Simulation summary

At the HSE06 level, a tantalum-on-molybdenum substitution (Ta$_\text{Mo}$) in Sr$_2$MoAlO$_6$ in Fm$\bar{3}$m (1 in 4) shows a net spin magnetization integrated over the cell of 3 μ_B and a largest single-site spin moment (m$_{max}$) of 0.793 μ_B.
At the SG4 level, SrLaCuSe$_3$ in P2$_1$/m (remark: doubtful: it includes the strain energy of another functional's geometry) shows a formation enthalpy of -1.53 eV per atom.
At the HSEsol+SOC level, Ta4RhSn in I422 shows an average DOS within approximately ±0.4 eV of the Fermi level of 0.627 states/eV per atom.
According to PBEsol+U, the (001) surface plane of magnesium metavanadate in C2/c (5.4 Å film) (remark: doubtful: it includes the strain energy of another functional's geometry) has a surface energy γ of 0.80 J/m².
At the HSE06 level, a zinc-on-indium substitution (Zn$_\text{In}$) in Ba$_2$InReO$_6$ in Fm$\bar{3}$m (1 in 4) shows a net spin magnetization integrated over the cell of 7 μ_B and a largest single-site spin moment (m$_{max}$) of 1.586 μ_B.
At the r2SCAN level, a neutral silicon-on-tungsten antisite defect (Si$_\text{W}$) in NbWSiC$_3$ in P3m1 (24-atom cell, from the pure elements) (remark: doubtful) shows an E$_f$ of -0.87 eV.
According to HSE06, Ag substituting for Cu in Ti2Ta2Ru3Cu in R3m (1 in 4) has an average DOS within approximately ±0.4 eV of the Fermi level of 0.374 states/eV per atom.
At the r2SCAN+SOC level, the (110) surface plane of SrMg$_4$ in I4/m (5.1 Å film) (remark: doubtful: it includes the strain energy of another functional's geometry) shows a surface energy γ of 0.65 J/m².
According to r2SCAN, the (010) surface plane of PbSn$_5$Se$_6$ in C2/m (19.0 Å film) has a mean distance to the closest neighbouring atom of 2.865 Å, an extent of the slab's atomic coordinates along the surface normal of 17.10 Å and a smallest interatomic separation of 2.757 Å.
At the r2SCAN level, a mercury-on-sodium substitution (Hg$_\text{Na}$) in NaAgF$_2$ in R$\bar{3}$m (1 in 7) (remark: doubtful) shows a net spin magnetization integrated over the cell of 0.481 μ_B and a largest single-site spin moment (m$_{max}$) of 0.109 μ_B.
At the r2SCAN level, a gallium-on-mercury substitution (Ga$_\text{Hg}$) in AgHg$_2$AlTe$_4$ in I$\bar{4}$2m (1 in 8) (remark: doubtful) shows a substitution energy E$_{sub}$ of 0.07 eV.
At the HSE06 level, a lead-on-barium substitution (Pb$_\text{Ba}$) in Ba$_2$TiSnO$_6$ in Fm$\bar{3}$m (1 in 8) shows a calculated widest DOS gap near the Fermi level E$_F$ of 4.609 eV and a calculated ε(lowest unoccupied) − ε(highest occupied) of 4.609 eV.
According to HSE06, an aluminum-on-mercury substitution (Al$_\text{Hg}$) (site 1 of 3) in CdHgTe$_2$ in Pm (1 in 6) has a calculated widest DOS gap near the Fermi level E$_F$ of 0.530 eV and a calculated ε(lowest unoccupied) − ε(highest occupied) of 0.000 eV.
According to r2SCAN, the (001) surface plane of BaIrIn$_2$ in Cmcm (16.1 Å film) has a mean distance to the closest neighbouring atom of 2.835 Å, an extent of the slab's atomic coordinates along the surface normal of 14.95 Å and a smallest interatomic separation of 2.682 Å.
At the mBJ level, Ba2ZrMnO6 in Fm-3m (remark: not the ground state; doubtful) shows an electron effective mass of 1.00 mₑ.
At the LDA level, an isolated sheet of CrClBr$_2$ in C2/m (2 layers) shows an ionization potential (IP) of 6.32 eV.
At the PBEsol level, Pd$_5$PtAl$_2$ in I4/mmm shows a bulk modulus B$_0$ of 202 GPa.
At the r2SCAN level, Y$_7$Au$_2$Te$_2$ in Imm2 shows an average DOS within approximately ±0.4 eV of the Fermi level of 0.842 states/eV per atom.
At the r2SCAN level, the (110) surface plane of TaW in Fd$\bar{3}$m (4.5 Å film) shows a surface energy γ of 2.97 J/m².
At the r2SCAN level, a germanium-on-boron substitution (Ge$_\text{B}$) in low-pressure magnesium boronitride (25% Ge) shows an a of 3.537 Å, a cell parameter along the c axis of 16.40 Å, an average bond length at the dopant site (2 nearest neighbors) of 1.778 Å and a lattice volume change on a per-atom basis of 2.585 %.
According to HSEsol, the (110) surface plane of Hf$_4$MoPd in P4/mmm (11.7 Å film) has an average DOS within approximately ±0.2 eV of the Fermi level of 0.896 states/eV per atom.
At the r2SCAN level, a bromine-on-sulfur substitution (Br$_\text{S}$) (next to 2 Cd and 2 Zn) in Mg$_2$CdZn$_3$S$_6$ in Cm (1 in 12) (remark: doubtful: the moment doesn't fit the electron count, so bands are partly filled on this k-mesh) shows a net spin magnetization integrated over the cell of 0.889 μ_B and a largest single-site spin moment (m$_{max}$) of 0.093 μ_B.
At the HSE06 level, A15 V$_3$Pd shows an average DOS within approximately ±0.4 eV of the Fermi level of 0.891 states/eV per atom.
At the LDA level, a neutral Ge vacancy (site 3 of 7) in Ge11Si in R3 (48-atom cell) shows a calculated ε(lowest unoccupied) − ε(highest occupied) of 0.000 eV.
At the r2SCAN level, Mg14NbCu in P-6m2 shows an average DOS within approximately ±0.4 eV of the Fermi level of 0.429 states/eV per atom.
According to WC, a neutral aluminum vacancy defect (Vac$_\text{Al}$) in B8 aluminium phosphide (72-atom cell) has an average DOS within approximately ±0.4 eV of the Fermi level of 0.276 states/eV per atom.
According to PBEsol, Zr2AuAg in P4mm has a wavenumber of the lowest-lying optical phonon at the Brillouin zone centre (negative if imaginary) of 109.5 1/cm.
At the PBEsol level, the (110) surface of Nb3V in Fm-3m (4.5 Å film) shows an average DOS within approximately ±0.2 eV of the Fermi level of 1.463 states/eV per atom.
According to PBEsol, the (110) surface plane of TiAuZn$_2$ in F$\bar{4}$3m (11.0 Å film) has a calculated E$_{gap}$ of 0.00 eV.
According to PBEsol, the (010) surface plane of PdCu$_5$Zn$_6$ in Cmmm (17.2 Å film) has a surface energy γ of 1.56 J/m².
At the EV93 level, HfZrRuCo in F-43m shows a magnetic moment of 0.25 μB/atom.
According to r2SCAN, the (11-20) surface of Nb4C2SiGe in P-6m2 (6.4 Å film) (remark: doubtful) has an average DOS within approximately ±0.2 eV of the Fermi level of 0.511 states/eV per atom.